Calculated properties

adsorption system of F₂ on hydroxylated In₂O₃(111) (bixbyite), 3.4 bridging OH nm^-2 (molecular adsorbate, areal density 0.56 nm⁻²) was studied in HSE06-D3//r2SCAN+rVV10 (remark: not checked against measurements; partly dissociated, with a bond stretched by over 18%; at best metastable, as a reacted form is lower in r2SCAN+rVV10), where its E_ads (negative for stable adsorption) equals 0.00 eV.

Within RPBE//rev-vdW-DF2, CH₃(ads) on Mo(321) with an initial acetylacetonate coverage of 1.8 per nm² (1.67 nm² cell, acac: acetylacetonate) (remark: the same calculation in rev-vdW-DF2 missed its lab check on clean surfaces; the layer has a lower arrangement that the search missed) is found to have an adsorption energy (negative values indicate binding) of -2.24 eV.

Within RPBE//rev-vdW-DF2, NH₃/NiAl(100) (Al-terminated) (remark: the same calculation in rev-vdW-DF2 missed its lab check) is found to have an adsorption energy (negative values indicate binding) of -0.91 eV.

atomic Cl adsorbed on Si-terminated tetragonal WSi₂(112) precovered with 4.0 N(CH₃)₂ per nm² (A = 1.24 nm²) was studied in RPBE//rev-vdW-DF2 (remark: the same calculation in rev-vdW-DF2 missed its lab check on clean surfaces), where its adsorption energy (negative values indicate binding) equals -3.11 eV and its ΔΔE_ads vs. clean surface (positive = weaker binding) equals 0.38 eV.

SiH₃N(CH₃)₂ on Si-terminated TaSi₂(101̄2) with 7.9 Br atoms per nm² preadsorbed (A = 1.53 nm²) was studied in RPBE//rev-vdW-DF2 (remark: the same calculation in rev-vdW-DF2 missed its lab check on clean surfaces; the surface itself rearranges; an adsorbed state may be short-lived; it may split as it lands; the layer has a lower arrangement that the search missed; may include a further rebuilding of the surface), where its adsorption energy (negative values indicate binding) equals 0.20 eV.

Within vdW-DF2, HNMe2 adsorbed on bare Nb(110) (coverage 0.81 per nm², intact) (remark: the same calculation in r2SCAN+rVV10 missed its lab check) is found to have an E_ads (negative for stable adsorption) of -0.89 eV.

Within rev-vdW-DF2//r2SCAN+rVV10, adsorbed CF₄ on clean In₀.₅Ga₀.₅As(110) (molecular adsorbate, areal density 0.69 nm⁻²) (remark: the same calculation in r2SCAN+rVV10 missed its lab check; the alloy is an ordered stand-in) is found to have an E_ads (negative for stable adsorption) of -0.14 eV.

Si₂Cl₆ on NiSi(111) (Ni/Si termination) precovered by 1-dimethylamino-2-propoxide at 1.9 per nm² (1.54 nm² cell, dmap: 1-dimethylamino-2-propoxide) was studied in r2SCAN+rVV10//rev-vdW-DF2 (remark: the same calculation in rev-vdW-DF2 missed its lab check on clean surfaces; the layer has a lower arrangement that the search missed), where its adsorption energy (negative values indicate binding) equals -0.58 eV.

Within rev-vdW-DF2, PDMAT adsorption on bare Al(111) (molecular adsorbate, areal density 0.91 nm⁻²) (remark: the same calculation in r2SCAN+rVV10 missed its lab check) is found to have an E_ads (negative for stable adsorption) of -0.85 eV.

W(NtBu)2(NMe2)2 adsorbed on bare GaAs(110) (coverage 0.55 per nm², intact) was studied in RPBE-D3//r2SCAN+rVV10 (remark: the same calculation in r2SCAN+rVV10 missed its lab check), where its E_ads (negative for stable adsorption) equals -1.17 eV.

Within RPBE//rev-vdW-DF2, RuCp2 adsorbed on Al-terminated RuAl(100) precovered with 2.5 (Cp) per nm² (1.61 nm² cell) (remark: the same calculation in rev-vdW-DF2 missed its lab check on clean surfaces) is found to have an adsorption energy (negative values indicate binding) of 0.54 eV and a ΔΔE_ads vs. clean surface (positive = weaker binding) of 0.37 eV.

Within rev-vdW-DF2, chd adsorbed on Mo/Si-terminated tetragonal MoSi2(110) (chd: 1,3-cyclohexadiene) (remark: this method missed its lab check) is found to have an adsorption energy (negative values indicate binding) of -1.95 eV and a formation energy referenced to gas-phase CH₄ and H₂ of 4.60 eV.

Within optB88-vdW//rev-vdW-DF2, CH₃CH₂I on Ru(0001) with 5.9 preadsorbed Cl atoms per nm² (A = 1.02 nm²) (remark: the same calculation in rev-vdW-DF2 missed its lab check on clean surfaces) is found to have an adsorption energy (negative values indicate binding) of -1.24 eV and a ΔΔE_ads vs. clean surface (positive = weaker binding) of 0.16 eV.

EtOH adsorbed on fluorinated α-Al2O3(0001), with 5.1 terminal F and 5.1 bridging F per nm² (molecular adsorbate, areal density 0.73 nm⁻²) was studied in HSE06-D3//r2SCAN+rVV10 (remark: not checked against measurements; a bond of the surface opens), where its E_ads (negative for stable adsorption) equals -1.60 eV.

NbBr₅ on Si-terminated NbSi₂(101̄2) with 5.2 I atoms per nm² preadsorbed (A = 1.53 nm²) was studied in optB88-vdW//rev-vdW-DF2 (remark: the same calculation in rev-vdW-DF2 missed its lab check on clean surfaces; an adsorbed state may be short-lived), where its adsorption energy (negative values indicate binding) equals -1.07 eV.

RhF₆ on Rh(111) with 9.9 preadsorbed F atoms per nm² (A = 1.01 nm²) was studied in RPBE//rev-vdW-DF2 (remark: the same calculation in rev-vdW-DF2 missed its lab check on clean surfaces), where its adsorption energy (negative values indicate binding) equals -0.92 eV and its ΔΔE_ads vs. clean surface (positive = weaker binding) equals 2.14 eV.

Rh(CH₂CHCH₂)(CO)₂ adsorbed on the Si-terminated (011) surface of MnP-type RhSi (axes b < a < c) with 7.6 Cl per nm² adsorbed beforehand (A = 1.58 nm²) was studied in r2SCAN+rVV10//rev-vdW-DF2 (remark: the same calculation in rev-vdW-DF2 missed its lab check on clean surfaces; the layer rearranges into a higher form than its reference, and a lower one may exist), where its adsorption energy (negative values indicate binding) equals -1.47 eV and its ΔΔE_ads vs. clean surface (positive = weaker binding) equals 1.68 eV.

AlH₃(N(CH₃)₃) adsorbed on Al/Ir-terminated IrAl(110) precovered with 2.9 PF₃ per nm² (A = 1.02 nm²) was studied in optB88-vdW//rev-vdW-DF2 (remark: the same calculation in rev-vdW-DF2 missed its lab check on clean surfaces; a bond is so stretched that an adsorbate may be little more than its pieces; it may split as it lands), where its adsorption energy (negative values indicate binding) equals -3.20 eV and its ΔΔE_ads vs. clean surface (positive = weaker binding) equals 0.29 eV.

Ti(N(CH3)2)2Cl2 adsorbed on Si-terminated C54-TiSi2(111) precovered with 17.6 Ti per nm² (1.36 nm² cell) was studied in rev-vdW-DF2 (remark: this method missed its lab check on clean surfaces; the program warned about an electronic state; an adsorbed state may be short-lived; it may split as it lands), where its adsorption energy (negative values indicate binding) equals -4.62 eV and its ΔΔE_ads vs. clean surface (positive = weaker binding) equals -2.88 eV.

Within RPBE-D3//r2SCAN+rVV10, MgCp2 adsorbed on bare monoclinic ZrO2(-111) (molecular adsorbate, areal density 0.75 nm⁻²) (remark: not checked against measurements; partly dissociated, with a bond stretched by over 18%) is found to have an E_ads (negative for stable adsorption) of -2.02 eV.

SiMe4 adsorbed on bare β-Si3N4(0001) (coverage 0.67 per nm², intact) was studied in RPBE-D3//r2SCAN+rVV10 (remark: not checked against measurements; the surface is metastable, as it has a lower form; at best metastable, as a reacted form is lower in r2SCAN+rVV10), where its E_ads (negative for stable adsorption) equals -0.99 eV.

Within RPBE//rev-vdW-DF2, the HCN adsorbate on the CoAl(110) slab with mixed Al–Co termination and a pre-existing adlayer of 3.3 AlCl units per nm² (A = 0.91 nm²) (remark: the same calculation in rev-vdW-DF2 missed its lab check on clean surfaces) is found to have an adsorption energy (negative values indicate binding) of -1.69 eV and a ΔΔE_ads vs. clean surface (positive = weaker binding) of -0.22 eV.

Sc(Me-amd)Cp2 adsorbed on Al/Sc-terminated Al3Sc(111) precovered with 15.3 Al per nm² (2.03 nm² cell, Me-amd: N,N'-dimethylacetamidinate) was studied in optB88-vdW//rev-vdW-DF2 (remark: the same calculation in rev-vdW-DF2 missed its lab check on clean surfaces; the surface itself rearranges; the layer rearranges into a higher form than its reference, and a lower one may exist), where its adsorption energy (negative values indicate binding) equals -1.21 eV.

Within r2SCAN+rVV10//rev-vdW-DF2, atomic I adsorbed on Al-terminated θ-CuAl2(001) precovered with 3.4 CH3CH(CH2)CH3 per nm² (A = 1.46 nm²) (remark: the same calculation in rev-vdW-DF2 missed its lab check on clean surfaces; the surface itself rearranges) is found to have an adsorption energy (negative values indicate binding) of -2.87 eV and a ΔΔE_ads vs. clean surface (positive = weaker binding) of 0.11 eV.